Simulation summary

formula  symmetry  case  theory  remark  result
HfV2SnS8  Pm, No. 6  two-dimensional structure, 2 monolayers  HISS  doubtful  computed energy gap 0.52 eV
Mo2RuNi  I4/mmm, No. 139  (100) slab, film thickness 3.8 Å  PET-OMat-S (machine-learned potential)  -  specific surface energy 2.61 J/m2
Cs3H2F  I4/mmm, No. 139  (100) slab, film thickness 10.8 Å  hybrid DFT (HSE06)  -  IP 3.36 eV
Hf3Zr3VBi2  P31m, No. 157  Ta atom occupying a Zr lattice site (Ta(Zr)), sublattice concentration 1/9  PET-MAD-S 1.6 (machine-learned potential)  -  energy of substitution 1.63 eV